Simulation summary

Task: estimate the r2SCAN result for ordered Mg0.75Cd0.25O (No. 31).
Answer: ρ 4.06 g/cm^3, energy above the lowest-energy combination of other phases 108 meV/atom and cohesive energy E_c 4.64 eV atom⁻¹

Q: What does the study of doping limits (r2SCAN+rVV10, against HSE06's band edges) give for Cu2InAlS4 (No. 82)?
A: The n-type doping limit below the conduction band minimum is 0.51 eV, the p-type dopability limit above the valence band edge is -0.11 eV and the min(n-type doping limit below CBM, p-type doping limit above VBM) is -0.11 eV.

Q: What does HSE06 give for Ba4Ta2O9 (No. 189)?
A: The theoretical smallest direct gap is 5.10 eV, the ρ is 6.74 g/cm^3 and the energy above the lowest-energy combination of other phases is 27 meV/atom.

Q: What does r2SCAN give for Co4Ga3Ge (No. 166)?
A: The bulk modulus is 184 GPa.

Q: What does HSE06 give for Ba15MgHf4Ti12O48 (Cm)?
A: The magnetization M is 0.00 μ_B/atom.

Q: What does r2SCAN+rVV10 give for ScCdSn (No. 139)?
A: The modulus of rigidity is 34 GPa and the Young's modulus (Y) is 90 GPa.

Q: What does r2SCAN give for the (001) surface plane of Hf2ZnN (No. 63)?
A: The E_vac − E_F is 3.51 eV.

Task: estimate the HSE06 result for SnSe2 (No. 122).
Answer: theoretical electronic band gap 2.00 eV
Measurements on SnSe2 (CdI2 type (C6), P-3m1) find a band gap of 1.0 eV (indirect).

Task: estimate the r2SCAN+rVV10 result for Li4Mg (No. 166).
Answer: magnetization M 0.00 μ_B/atom

Task: estimate the r2SCAN+rVV10 result for VIn3Al8Sb12 (No. 1).
Answer: ΔH_f -0.17 eV atom⁻¹

Task: estimate the r2SCAN result for trirutile LiNbWO6.
Answer: ρ 6.20 g/cm^3, energy above the lowest-energy combination of other phases 4 meV/atom and cohesive energy E_c 6.25 eV atom⁻¹

Task: estimate the r2SCAN result for the (101) surface plane of TaGe (No. 63).
Answer: E_surf 0.88 J/m^2